With r²SCAN (VASP), we obtain for H in an interstitial site at the coherent twin boundary with (111) twin plane in gallium(III) phosphide (GaP) in F-43m (a rotation twin, charge +1, relative to its lowest site in the bulk on the polar fault's lower-energy side) (remark: not checked against measurements; uncertain by about 0.005 eV from the potential step across the fault) a relative energy of the site coordinated by 1 P, 4.7 Å from the fault centre towards the cation-terminated face of 0.009 eV, a site energy at 5.8 Å from the fault center toward the anion face, next to 1 P of 0.459 eV, a site energy at 8.0 Å from the fault center toward the anion face, next to 1 P of 0.009 eV and a site energy at 8.8 Å from the fault center toward the anion face, next to 1 P of 0.460 eV.

With r²SCAN (VASP), we obtain for sulfur replacing germanium at the intrinsic stacking fault on the (111) plane in germanium (Ge) in Fd-3m (charge 0, relative to its site in the bulk) (remark: not checked against measurements; the reference site may not be converged; a lower structure may be missing) a segregation energy in a hexagonally stacked layer 0.4 Å from the fault centre of -0.278 eV, a segregation energy in a hexagonally stacked layer 2.9 Å from the fault centre of -0.212 eV, a relative energy of the site with local cubic stacking at a distance of 3.7 Å from the middle of the fault of -0.165 eV and a relative energy of the site with local cubic stacking at a distance of 10.3 Å from the middle of the fault of -0.049 eV.